DFT results

CaLaSe2 (space group R-3m) by HSE (remark: doubtful: it includes the strain energy of another functional's geometry) → energy of formation -2.15 eV/atom
HfNbN2 (space group Pmma) by vdW-DF-cx → energy of formation -1.60 eV/atom
AgGaS2 (space group P3m1) by DFT-LDA → energy of formation -0.48 eV/atom; vs expt.: AgGaS2 (I-42d): formation enthalpy = -302.8 kJ/mol, or -0.7846 eV/atom (298 K, EMF)
Ti2Au3 (space group C2/m) by DFT-LDA (remark: doubtful: it includes the strain energy of another functional's geometry) → energy of formation -0.36 eV/atom
ordered Hf0.5Ti0.5S2 (space group C2/c) by optB88-vdW (remark: doubtful: it includes the strain energy of another functional's geometry) → energy of formation -1.65 eV/atom
Al2SiTe (space group I-42d) by HSE (remark: doubtful: it includes the strain energy of another functional's geometry) → energy of formation -0.22 eV/atom
BaAl2As2 (space group R-3m) by DFT-LDA (remark: doubtful: it includes the strain energy of another functional's geometry) → energy of formation -0.65 eV/atom
Zr2NbCo2 (space group Immm) by PET-OMat-S (machine-learned potential) → energy of formation -0.25 eV/atom
Ba2SrS3 (space group P-3m1) by RPA@r²SCAN → energy of formation -2.51 eV/atom
NiAl2 (space group P-62m) by HSE → energy of formation -0.47 eV/atom
Pd2Au2Al (space group I4/mmm) by r²SCAN+SOC → energy of formation -0.51 eV/atom
Ga2Al3Se8 (space group C2/m) by r²SCAN → energy of formation -0.76 eV/atom
RbCsAu4P2 (space group I-4m2) by GGA-PBEsol → energy of formation -0.37 eV/atom
Cu3Sn2S2 (space group R-3m) by GGA-PBEsol → energy of formation -0.12 eV/atom
B2Ga4As3Sb3 (space group P3m1) by GGA-PBEsol → energy of formation 0.20 eV/atom
Y2SH4 (space group R-3m) by r²SCAN → energy of formation -1.20 eV/atom
TiZrIn (space group I4mm) by HSE → energy of formation -0.22 eV/atom
Cd6PtAg (space group Amm2) by AM05 (remark: doubtful: it includes the strain energy of another functional's geometry) → energy of formation -0.11 eV/atom
CaSnTe2 (space group P4/mmm) by RPA@r²SCAN → energy of formation -1.06 eV/atom
SiRu2O6 (space group P-31m) by GGA-PBEsol (remark: doubtful) → energy of formation -1.51 eV/atom
RbAu2PSe4 (space group I222) by MACE-MPA-0 (machine-learned potential) → energy of formation -0.38 eV/atom
KNaAg2Se2 (space group P-3m1) by PBEsol+D3 → energy of formation -0.61 eV/atom
SrCa2PbTeSe3 (space group Pm) by r²SCAN → energy of formation -1.81 eV/atom
ordered Hf0.25Ti0.75C (space group Pm-3m) by PET-OMat-S (machine-learned potential) → energy of formation -0.85 eV/atom
MgZnHg2S4 (space group I-42m) by r²SCAN → energy of formation -0.77 eV/atom
KBaBi (space group F-43m) by GGA-PBEsol → energy of formation -0.69 eV/atom
La4YBiO6 (space group C2/m) by GGA-PBEsol → energy of formation -2.69 eV/atom
Ca2CdSeO6 (space group R-3) by DFT-LDA → energy of formation -2.07 eV/atom
Mg2HgZn3Te6 (space group P3m1) by r²SCAN-L (remark: doubtful: it includes the strain energy of another functional's geometry) → energy of formation -0.60 eV/atom
BAl6P6As (space group R3m) by DFT-LDA (remark: doubtful: it includes the strain energy of another functional's geometry) → energy of formation -0.42 eV/atom
WFe4 (space group I4/mmm) by SCAN (remark: doubtful: it includes the strain energy of another functional's geometry) → energy of formation 0.03 eV/atom
RuCo2Al3 (space group P4/mmm) by MS1 → energy of formation -0.70 eV/atom